First-principles data

columbite-type ZnV$_2$O$_6$; r2SCAN+rVV10; magnetic moment: 0.00 μB per atom